Calculated properties

According to r2SCAN+rVV10, tetragonal TaNa2SBr5 (I4mm) has a heat of formation of -1.4 eV atom⁻¹.
At the LDA level, triclinic CdLi2SiSeS2Te (P1) (remark: doubtful: it includes the strain energy of another functional's geometry) shows a heat of formation of -0.8 eV atom⁻¹.
At the WC level, tetragonal CuPd4Si3 (P4/mmm) (remark: doubtful: it includes the strain energy of another functional's geometry) shows a heat of formation of -0.4 eV atom⁻¹.
At the r2SCAN level, rhombohedral Pd5Ge (R32) shows a heat of formation of -0.2 eV atom⁻¹.
At the PBEsol level, trigonal TiCsO6Br (P312) shows a heat of formation of -1.2 eV atom⁻¹.
At the vdW-DF2 level, IrAlF6 (R-3) shows a heat of formation of -2.7 eV atom⁻¹.
According to HSE06, orthorhombic Li2GeSSe2 (Imm2) has a heat of formation of -0.9 eV atom⁻¹.
According to LDA, orthorhombic ordered InP0.8As0.2 (Imm2) has a heat of formation of -0.2 eV atom⁻¹.
According to MACE-MPA-0 (machine-learned potential), monoclinic In2B5N4As3 (Cm) has a heat of formation of -0.1 eV atom⁻¹.
According to HSE06, SrIn2O4 (Ama2) (remark: doubtful: it includes the strain energy of another functional's geometry) has a heat of formation of -1.9 eV atom⁻¹.
At the HSE06 level, orthorhombic HfSnSi2O8 (Cmm2) shows a heat of formation of -2.5 eV atom⁻¹.
At the AM05 level, triclinic In2TlRbSe2 (P-1) (remark: doubtful: it includes the strain energy of another functional's geometry) shows a heat of formation of -0.5 eV atom⁻¹.
At the r2SCAN+SOC level, tetragonal ZnPb4S3Se2 (I4mm) (remark: doubtful: it includes the strain energy of another functional's geometry) shows a heat of formation of -0.5 eV atom⁻¹.
At the HSE06 level, KMgSb (P4/nmm) (remark: doubtful: it includes the strain energy of another functional's geometry) shows a heat of formation of -0.7 eV atom⁻¹.
At the MACE-MPA-0 (machine-learned potential) level, Ba3TaNbO8 (R3m) shows a heat of formation of -3.1 eV atom⁻¹.
According to PET-OMat-S+D3(BJ) (machine-learned potential), orthorhombic AlAuSe2 (Pccm) has a heat of formation of -0.5 eV atom⁻¹.
According to r2SCAN, ZrTiZnN (P2/m) has a heat of formation of -1.1 eV atom⁻¹.
According to MACE-MPA-0 (machine-learned potential), orthorhombic Cu2Ru (Immm) has a heat of formation of 0.3 eV atom⁻¹.
According to r2SCAN, tetragonal Nb3ZrC2N2 (P4/mmm) has a heat of formation of -1.0 eV atom⁻¹.
According to rVV10, Y3Pd2Al (P4/mmm) (remark: doubtful: it includes the strain energy of another functional's geometry) has a heat of formation of -0.7 eV atom⁻¹.
According to PET-OMAD-S (machine-learned potential), Hf3MoRu2 (P4/mmm) has a heat of formation of -0.5 eV atom⁻¹.
According to MACE-MPA-0 (machine-learned potential), tetragonal NiRuGe2 (P4/mmm) has a heat of formation of -0.1 eV atom⁻¹.
At the HSE06 level, tetragonal Ga2InSb3 (I-4m2) (remark: doubtful: it includes the strain energy of another functional's geometry) shows a heat of formation of -0.2 eV atom⁻¹.
At the PET-OMat-S (machine-learned potential) level, orthorhombic TiHf2Zr3Ge2Si (Amm2) shows a heat of formation of -0.7 eV atom⁻¹.
According to LDA, rhombohedral Bi2Sr3 (R-3) (remark: doubtful: it includes the strain energy of another functional's geometry) has a heat of formation of -1.0 eV atom⁻¹.
At the PET-MAD-S 1.6 (machine-learned potential) level, monoclinic ordered Mg2Ta0.5Nb0.5N3 (Cm) shows a heat of formation of -1.2 eV atom⁻¹.
According to MACE-MPA-0 (machine-learned potential), Ca2CuO4 (I4/mmm) has a heat of formation of -2.0 eV atom⁻¹.
According to PET-OMat-S (machine-learned potential), tetragonal CdAg2I4 (I-42m) has a heat of formation of -0.5 eV atom⁻¹.
At the vdW-DF level, rhombohedral ordered Ga0.625Al0.375As (R3m) (remark: doubtful: it includes the strain energy of another functional's geometry) shows a heat of formation of -0.4 eV atom⁻¹.
According to r2SCAN+SOC, tetragonal ordered Mg1.5Cd1.5Pt2Au (I4/mmm) has a heat of formation of -0.5 eV atom⁻¹.
According to HSE06, LaAlGe (I41md) has a heat of formation of -0.8 eV atom⁻¹.
At the r2SCAN level, Hf2PdAg (Fm-3m) shows a heat of formation of -0.2 eV atom⁻¹.